Calculated properties

- HfSeTe (F-43m), (001) face, 10.9 Å film: HSE06 hybrid DFT theoretical minimum direct energy gap 0.597 eV
- BeHg<sub>3</sub>S<sub>4</sub> (I-42m), (100) face, 8.4 Å film: r2SCAN+D3(BJ) theoretical minimum direct energy gap 1.196 eV